Computed values

r²SCAN+rVV10 run on free-standing (011) slab of polar orthorhombic (Pca21) ZrO2 with 8 cation layers, polar along c, added Cl⁻/H⁺ ion pairs at 1 per 38 Å² cell, anion on the positive face and cation on the negative (remark: not checked against measurements; the bare film is only metastable; sensitive to the arrangement of H) finished: change in ionisation energy from the bare film (from the bulk band edge, mean of both faces) = 1.24 eV